DFT results

Compound, System, Method, Isotropic ¹⁷O hyperfine coupling a [MHz], Axial ¹⁷O hyperfine coupling b (A∥ = a + 2b) [MHz], Quadrupole coupling eQVzz/h of ¹⁷O [MHz], Net spin on the atom (in its Voronoi cell) [electrons]
m-HfO2, "(H_i–W_Hf) defect complex, charge -1, spin 1, about C1 symmetry, nucleus: O with 3 Hf at 2.15 to 2.19 Å and 1 W at 2.28 Å, 2.28 Å from the atom with the most spin", DD-PBE0 on HSE06 geometries, -7.67, -2.68, -0.51, 0.058